Calculated properties

With HSE06 hybrid DFT, we obtain for the Mo_Si defect in orthorhombic magnesium orthosilicate (Mg2SiO4) (Cmc2_1, no. 36) (substituted fraction x = 1/6) a ΔE_sub of 3.24 eV. Calculations on a (001)-oriented tetragonal PtPd4Cu4 surface (I4/mmm, no. 139) (film 5.6 angstroms in thickness) with r²SCAN+rVV10 (remark: doubtful: it includes the strain energy of another functional's geometry) yield a specific surface energy of 2.07 J m-2.